SevenNet-0 (machine-learned potential) predicts that AgCuAu6Sc4 (space group I4mm) has a mean atomic volume of 18 Å³ per atom.
SevenNet-0+D3(BJ) (machine-learned potential) gives Sr4SbTe2Cl (space group I4/mmm) (+1.2% biaxial strain in the (100) plane) a mean atomic volume of 36 Å³ per atom.